Calculated properties

formula; method; remark; harmonic-oscillator adsorption free energy at 10 Pa, 200 °C [eV]; harmonic-oscillator adsorption free energy at 10 Pa, 300 °C [eV]; harmonic-oscillator adsorption free energy at 10 Pa, 400 °C [eV]
SiCl2 on the Si/Ti-terminated (0001) surface of Ti5Si3; r²SCAN+rVV10//rev-vdW-DF2; "the same calculation in rev-vdW-DF2 missed its lab check on binding energies; run without spin, with rev-vdW-DF2's change with spin added; the program warned about an electronic state; some starts fell apart, so it may be short-lived"; -2.53; -2.26; -2.00